First-principles data

crystal, theory, remark, "transition-state enthalpy at 298 K (relative to the separated reactants, singlet path, step 2 of 2) [kJ/mol]"
homogeneous gas reaction in which RhCl(CO)2 and Si2H6 swap ligands to yield RhH(CO)2 and SiH3SiH2Cl, PBE0-D3(BJ)//ωB97X-D3(BJ), not checked against measurements; one step's saddle wasn't found in DFT, -59.4